Computed values

| Compound | Space group | System | Method | Result |
|---|---|---|---|---|
| Zn₂HgS₃ | #44 | (100) slab, thickness t = 5.8 Å | hybrid DFT (HSE06) | ⟨dNN⟩ 2.325 Å; film thickness t from the outermost nuclear positions 4.367 Å; min. internuclear distance 2.265 Å |
| KNa2 | P63/mmc | (10-10) surface, 12.7 Å film | DFT (r2SCAN) | ⟨dNN⟩ 3.908 Å; film thickness t from the outermost nuclear positions 10.75 Å; min. internuclear distance 3.658 Å |
| ZnBeS₂ | #8 | (010) slab, thickness t = 5.4 Å | hybrid DFT (HSE06) | ⟨dNN⟩ 2.112 Å; film thickness t from the outermost nuclear positions 3.952 Å; min. internuclear distance 2.012 Å |
| BaPt2Ga2 | P4/nmm | (100) surface, 6.7 Å film | DFT (r2SCAN) | ⟨dNN⟩ 2.663 Å; film thickness t from the outermost nuclear positions 4.827 Å; min. internuclear distance 2.474 Å |
| AlCu₄Y₅ | #123 | (110) slab, thickness t = 9.7 Å | DFT (r2SCAN) | ⟨dNN⟩ 2.849 Å; film thickness t from the outermost nuclear positions 7.593 Å; min. internuclear distance 2.794 Å |
| AlY₃N | #63 | (110) slab, thickness t = 10.2 Å | DFT (r2SCAN) | ⟨dNN⟩ 2.470 Å; film thickness t from the outermost nuclear positions 9.212 Å; min. internuclear distance 2.195 Å |
| RuTlF6 | R-3m | (11-20) surface, 11.5 Å film | DFT (PBEsol) | ⟨dNN⟩ 1.991 Å; film thickness t from the outermost nuclear positions 10.38 Å; min. internuclear distance 1.849 Å |
| Al₂Ba₃GeSi | - | (100)-cut slab, thickness ≈ 11 Å, indices referred to the ordered cell, Cd substituted for the outermost Al | DFT (PBEsol) | ⟨dNN⟩ 2.925 Å; thickness excluding van der Waals radii 9.261 Å; distance from a substituent to the closest unsubstituted atom of the slab 2.692 Å |
| IrRh2Ni2Al5 | P4/mmm | (110) surface, 8.3 Å film | DFT (r2SCAN) | ⟨dNN⟩ 2.486 Å; film thickness t from the outermost nuclear positions 6.483 Å; min. internuclear distance 2.389 Å |
| Ni₅Fe₄ | #139 | (100) slab, thickness t = 11.3 Å | DFT (r2SCAN) | ⟨dNN⟩ 2.432 Å; film thickness t from the outermost nuclear positions 10.16 Å; min. internuclear distance 2.385 Å |
| orthorhombic perovskite TiCaO₃ | - | (001) slab, thickness t = 10.7 Å | DFT (r2SCAN) | ⟨dNN⟩ 1.959 Å; film thickness t from the outermost nuclear positions 9.933 Å; min. internuclear distance 1.765 Å |
| Hg₂Cd₂MgTe₅ | #160 | (112̄0) slab, thickness t = 6.9 Å | hybrid DFT (HSE06) | ⟨dNN⟩ 2.777 Å; film thickness t from the outermost nuclear positions 5.029 Å; min. internuclear distance 2.738 Å |